First-principles data

PBEsol on HSE06 geometries predicts that the B_Ge–Fᵢ center in zinc-blende SiGe (space group F4̄3m, #216) (an ordered alloy, charge -1, spin 1/2, about Cs symmetry, nucleus: F with 1 Si at 1.65 Å, part of the defect, 2.24 Å from the atom with the most spin) (remark: this charge is never the stable one; probably depends on the cell's size; in a test radical the isotropic part was over 25% off the all-electron value) has an isotropic ¹⁹F hyperfine coupling constant of 272 MHz and an anisotropic ¹⁹F hyperfine constant b (A∥ = a + 2b) of 17.2 MHz.
DFT (LDA) gives (Mg, Si)-codoped Al₀.₆₇Sc₀.₃₃N in the rocksalt structure (8.33% and 8.33% of cation sites, respectively) (stress-free, one quasi-random Al24Sc16Si4Mg4N48 cell) (remark: the same calculation in r2SCAN+rVV10 missed its lab check) a total energy relative to the wurtzite structure of 29.4 meV per formula unit.
DFT-r2SCAN gives Fe on Ga's site next to Li on Ga's site in wurtzite GaN (space group P63mc) (charge -2, Cs symmetry, local vibrational mode: the 8th highest of 9, in a phonon gap) (remark: its lab check passed, but had no case like this) a Δω_harm (⁷Li → ⁶Li at the defect) of 8.9 cm-1 and a harmonic ¹⁴N → ¹⁵N isotope shift for an N atom 2.05 Å from the defect Li atom of -2.4 cm-1.
RPBE gives Pd2Si (space group P-62m) (Fe2P-type structure, in tension along [10-10], other stresses relaxed) (remark: past the first instability in r2SCAN) a true stress in tension at 20% strain of 10.2 GPa, a true stress in tension at 22.5% strain of 10.4 GPa, a true stress in tension at 25% strain of 10.5 GPa and a true stress in tension at 27.5% strain of 10.6 GPa.
ωB97M-V//r²SCAN+rVV10 gives SiMe3Cl adsorbed on fluorinated α-Al2O3(0001), with 5.1 terminal F and 5.1 bridging F per nm² (coverage 0.73 per nm², intact) (remark: not checked against measurements) a binding energy to the surface (negative if bound) of -0.87 eV.
rev-vdW-DF2 predicts that the reaction Mo(CO)6* → Mo(CO)5* + CO* on Si-terminated tetragonal MoSi2(112) precovered with 4.8 CH3 per nm² (1.65 nm² cell) (remark: this method missed its lab check on clean surfaces' barriers; the surface itself rearranges; the layer rearranges into a higher form than its reference, and a lower one may exist) has an Ea from the adsorbed reactant of 2.82 eV and a TS energy vs. gas-phase reactant of 2.50 eV.
PBEsol + Landauer transport predicts that Sn solute at the fcc Rh Σ5 (001) twist boundary (substituting for Rh, 2.77 solute atoms per nm²) (remark: the same calculation in r2SCAN missed its lab check on pure metals' clean boundaries; may not be converged) has a segregation-induced change in GB specific resistance of 0.174 fΩ m², a resistance-area product of 0.595 fΩ m², an average probability of electron reflection of 58.4 % and an area-normalised Landauer conductance, G/A of 0.9823 ×10¹⁵ S/m².
harmonic transition-state theory on r²SCAN+rVV10//rev-vdW-DF2 gives the reaction Mo(Cp)* + H* → Mo* + CpH* on Si-terminated Mo5Si3(110) (remark: the same calculation in rev-vdW-DF2 missed its lab check on barriers) a log10 of the forward rate constant in s⁻¹ at 200 °C, per site at unit coverages of -29.2, a log10 of the forward rate constant in s⁻¹ at 300 °C, per site at unit coverages of -21.9, a log10 of the forward rate constant in s⁻¹ at 400 °C, per site at unit coverages of -16.7 and a log10 of the reverse rate constant in s⁻¹ at 300 °C, per site at unit coverages of 0.2.
rev-vdW-DF2//r²SCAN+rVV10 predicts that the reaction O(surface) + F2(g) → 2 F(surface) + 1/2 O2(g) on fluorinated anatase TiO₂(101) with 5.2 terminal and 5.2 bridge-bonded F/nm², after 2:1 F-for-O substitution at 0.9 O/nm² (1.16 nm² cell) (remark: not checked against measurements; a rebuilt layer, which a real surface needn't reach) has a mean differential reaction energy over the range from zero to this coverage of -3.20 eV.
HSE06 on r²SCAN geometries gives a Ga atom (bonded to 5 O; 3.96 Å from the defect) at an O vacancy holding one H (charge +1; as H on metal; the missing O was bonded to 3 In and 1 Ga; nearest metals In at 2.2 Å, In at 2.2 Å, In at 2.2 Å, Ga at 2.3 Å and Ga at 4.0 Å) in amorphous In-Ga oxide (In:Ga = 2:1) (remark: such values missed their lab check; a learned potential made the glass) a gallium-71 quadrupolar coupling C_Q of -14.4 MHz.
optB86b-vdW on r²SCAN geometries gives Al diffusion via vacancies in cubic trimolybdenum silicide (space group Pm3̄n, #223) (on Mo's site, paired with a vacancy of Mo) (remark: not checked against measurements) an impurity–vacancy binding energy (positive if attractive) of 0.37 eV.
PW6B95-D3(BJ)//ωB97X-D3(BJ) gives the reactant complex of the gas-phase abstraction Rh(EtCp)(CO)2 + NH2 → Rh(cyclo[C(CHCH3)CHCHCHCH])(CO)2 + NH3 (doublet) (remark: not checked against measurements) an enthalpy minus the summed enthalpies of the isolated reactants, all at 298 K of -18.7 kJ mol⁻¹.
r²SCAN+rVV10 on r²SCAN geometries predicts that interstitial Rh in amorphous SiBCN containing 8% H (charge 0, mean over cells' lowest sites) (remark: not checked against measurements; the glass is a bond-switching model; the guest binds to a flaw of the glass in some cells; the glass settled further in some cells; charge or spin leaves the guest in some cells) has a formation energy in the Rh-rich limit (bulk Rh reference) of 0.46 eV and a dissolution energy with respect to a free Rh atom of -5.33 eV.
ωB97M-V/SMD//B3LYP-D4 predicts that the aqueous cleavage of the Si-O bond of Si(OSiH3)F2-OSiH3 (a cluster model of SiO2) by H3PO4 (no further explicit waters, etchant at 1 mol/L, associative path) (remark: this method missed its lab check) has a maximum Gibbs energy rise from the reactants or any minimum to a later transition state at 25 °C of 62.8 kJ mol⁻¹, a log10 of the pseudo-first-order Eyring rate constant per bond in s⁻¹ at 25 °C and 1 mol/L etchant of 1.8 and a log_10 of the second-order transition-state theory rate constant per bond in M⁻¹ s⁻¹ (25 °C, dilute limit) of 1.8.
DFT-r2SCAN gives an In atom (bonded to 6 O; 2.52 Å from the defect) at interstitial H (charge -1; as a hydroxyl; nearest metals Zn at 2.2 Å, Zn at 2.4 Å, In at 2.5 Å, Zn at 2.7 Å and In at 2.7 Å) in amorphous In-Ga-Zn oxide (In:Ga:Zn = 5:1:6) (remark: not checked against measurements; a learned potential made the glass; it may ionize in a larger cell; metals trap two of the electrons, and in HSE06 such forms are almost never as stable as charge +1; without the cell's charged background, about 0.2 eV higher per unit of positive charge; with the core hole its sign may differ) an In 1s XPS binding energy shift (initial-state approximation) referenced to the mean of all In sites in the defect-free film of -0.33 eV and an initial-state contribution to the In 1s binding energy shift, referenced to the same atom with no defect present of 0.25 eV.
LAK on r²SCAN geometries predicts that a Zn atom (neighbours O at 1.83, 1.85 and 1.88 Å; nearest metal Zn at 2.79 Å; 2.27 Å from the defect) at an O vacancy (charge +2; the missing O was bonded to 2 In and 2 Zn; nearest metals Zn at 2.3 Å, Zn at 2.4 Å, In at 2.5 Å, In at 2.6 Å and Zn at 2.9 Å) in non-crystalline In-Zn oxide of metal composition In:Zn = 1:3 (remark: such values missed their lab check; a learned potential made the glass) has a ⁶⁷Zn NQCC (C_Q) of 64.1 MHz and an electric field gradient asymmetry parameter of 0.17.